Q: What does r²SCAN+rVV10 give for a Si-centred dangling bond with O₂Si back-bonds near the interface of SiO$_{2}$ on Si(001), model #2 (0.9 Å into the amorphous SiO2 from interface 1, total charge 0, reaction: Si-H + NH3 → Si-NH2 + H2) (remark: one path at one site in one model; not checked against measurements)?
A: The initial-state energy relative to the isolated neutral passivated site and gas-phase NH$_{3}$ is -0.43 eV, the energy of the transition state with respect to a lone neutral passivated site and a free NH$_{3}$ molecule is 0.77 eV and the relative energy of the final state (zero = neutral passivated site alone + NH$_{3}$ gas) is 0.02 eV.